{"compound": "LaMn6Sn4Ge2(10-11) slab", "space_group": "P6/mmm, hexagonal", "system": "slab thickness = 8.1 Å", "method": "DFT (LDA)", "average DOS within approximately ±0.2 eV of the Fermi level [states/eV per atom]": 0.717, "DOS spin polarization near E_F [%]": -7.37, "largest atomic spin magnetic moment [μ_B]": 3.516}
{"compound": "YPt2Al(10-10) slab", "space_group": "P63/mmc, hexagonal", "system": "slab thickness = 11.2 Å", "method": "GAM", "average DOS within approximately ±0.2 eV of the Fermi level [states/eV per atom]": 0.550}
{"compound": "Mo5Ag(100) slab", "space_group": "P2/m, monoclinic", "system": "slab thickness = 10.7 Å", "method": "DFT-PBEsol", "average DOS within approximately ±0.2 eV of the Fermi level [states/eV per atom]": 0.806}
{"compound": "La5Ag3(110) slab", "space_group": "P4/mmm, tetragonal", "system": "slab thickness = 13.3 Å", "method": "DFT (r2SCAN)", "average DOS within approximately ±0.2 eV of the Fermi level [states/eV per atom]": 1.076}
{"compound": "YFeAl4(001) slab", "space_group": "Pmma, orthorhombic", "system": "slab thickness = 13.3 Å", "method": "DFT-PBEsol", "average DOS within approximately ±0.2 eV of the Fermi level [states/eV per atom]": 0.596}
{"compound": "MgPt2Al", "space_group": "P4/mmm", "method": "optB88-vdW", "average DOS within approximately ±0.2 eV of the Fermi level [states/eV per atom]": 0.284, "average electron speed at the Fermi level [10⁵ m/s]": 7.053}
{"compound": "NbW2Mo", "space_group": "Immm, orthorhombic", "method": "hybrid DFT (HSE06)", "average DOS within approximately ±0.2 eV of the Fermi level [states/eV per atom]": 0.336, "average electron speed at the Fermi level [10⁵ m/s]": 8.838}
{"compound": "CoPt4", "system": "(10-11) film, around 7 Å thick, {733} surface in the parent cubic setting", "method": "DFT (LDA)", "average DOS within approximately ±0.2 eV of the Fermi level [states/eV per atom]": 1.601, "DOS spin polarization near E_F [%]": -15.58, "largest atomic spin magnetic moment [μ_B]": 1.860}
{"compound": "LaYAgZn", "space_group": "F-43m", "method": "OFR2", "average DOS within approximately ±0.2 eV of the Fermi level [states/eV per atom]": 0.930, "average electron speed at the Fermi level [10⁵ m/s]": 3.256}
{"compound": "TiB", "space_group": "Cmcm", "system": "(100) surface, 8.1 Å film", "method": "DFT (r2SCAN)", "average DOS within approximately ±0.2 eV of the Fermi level [states/eV per atom]": 0.532}
{"compound": "VNbO4(010) slab", "space_group": "Cmm2, orthorhombic", "system": "slab thickness = 10.0 Å", "method": "HISS", "average DOS within approximately ±0.2 eV of the Fermi level [states/eV per atom]": 0.132, "DOS spin polarization near E_F [%]": 100, "largest atomic spin magnetic moment [μ_B]": 1.632}
{"compound": "WPt4(110) slab", "space_group": "I4/m, tetragonal", "system": "slab thickness = 4.4 Å", "method": "DFT (r2SCAN)", "average DOS within approximately ±0.2 eV of the Fermi level [states/eV per atom]": 1.000}
{"compound": "Y3GeTe2(100) slab", "space_group": "Immm, orthorhombic", "system": "slab thickness = 6.3 Å", "method": "HISS", "average DOS within approximately ±0.2 eV of the Fermi level [states/eV per atom]": 0.458}
{"compound": "YHfP2", "space_group": "R-3m", "system": "(11-20) surface, 5.7 Å film", "method": "hybrid DFT (HSE06)", "average DOS within approximately ±0.2 eV of the Fermi level [states/eV per atom]": 0.277}
{"compound": "BaZnP", "space_group": "C2/m, monoclinic", "method": "PBEsol+D3", "average DOS within approximately ±0.2 eV of the Fermi level [states/eV per atom]": 0.311}
{"compound": "Fr2WBr6(111) slab", "space_group": "Fm-3m, cubic", "system": "slab thickness = 18.5 Å", "method": "r2SCAN+rVV10", "average DOS within approximately ±0.2 eV of the Fermi level [states/eV per atom]": 1.385}
{"compound": "RuPdP(110) slab", "space_group": "F-43m, cubic", "system": "slab thickness = 9.8 Å", "method": "HSEsol", "average DOS within approximately ±0.2 eV of the Fermi level [states/eV per atom]": 0.315}
{"compound": "WMoCr", "space_group": "P3m1, trigonal", "method": "DFT (r2SCAN)", "average DOS within approximately ±0.2 eV of the Fermi level [states/eV per atom]": 0.517}
{"compound": "AuPd2InSn2", "system": "(10-10) film, ~12 Å thick, indexed on the ordered crystal's axes", "method": "DFT-PBEsol", "average DOS within approximately ±0.2 eV of the Fermi level [states/eV per atom]": 0.379}
{"compound": "ScHfN2", "space_group": "R-3m, rhombohedral", "method": "r2SCAN+SOC", "average DOS within approximately ±0.2 eV of the Fermi level [states/eV per atom]": 0.221, "average electron speed at the Fermi level [10⁵ m/s]": 8.792}
{"compound": "ScNiGa2", "space_group": "Cmcm", "method": "DFT-PBEsol", "average DOS within approximately ±0.2 eV of the Fermi level [states/eV per atom]": 0.392}
{"compound": "MgYRh(10-10) slab", "space_group": "P-62m, hexagonal", "system": "slab thickness = 12.5 Å", "method": "DFT-PBEsol", "average DOS within approximately ±0.2 eV of the Fermi level [states/eV per atom]": 0.452}
{"compound": "YNi2Cu4", "system": "(101) film, about 8 Å thick, orientation given in the ordered crystal's axes, with palladium in place of the outermost copper", "method": "MS-PBEl", "remark": "doubtful", "average DOS within approximately ±0.2 eV of the Fermi level [states/eV per atom]": 0.814}
{"compound": "Hf2NiCu3Ga2(11-20) slab", "space_group": "P3m1, trigonal", "system": "slab thickness = 4.1 Å", "method": "DFT-PBEsol", "average DOS within approximately ±0.2 eV of the Fermi level [states/eV per atom]": 0.701}